{"formula": "SiC", "sg": "F4̄3m", "case": "Nb_Si at the Si core of the 90° Shockley partial dislocation, Burgers vector 1/6⟨112⟩, line along ⟨110⟩, glide plane (111), core structure: glide set, with the double-period reconstruction, one defect per 12.3 Å of line", "xc": "HSE06 on r²SCAN geometries", "remark": "the same calculation in r2SCAN missed its lab check in Si", "binding energy to the dislocation (positive if they attract, charge +1) [eV]": 0.91}
{"formula": "BAs", "sg": "F4̄3m", "case": "substitutional O on the As site at the B-core 30° Shockley partial, Burgers vector 1/6⟨112⟩, line along ⟨110⟩, glide plane (111), core structure: glide set, with its core atoms paired along the line, one defect per 13.5 Å of line", "xc": "r²SCAN", "remark": "this method missed its lab check in Si", "binding energy to the dislocation (positive if they attract, charge +1) [eV]": 1.74, "binding energy to the dislocation (positive if they attract, charge -1) [eV]": 1.50}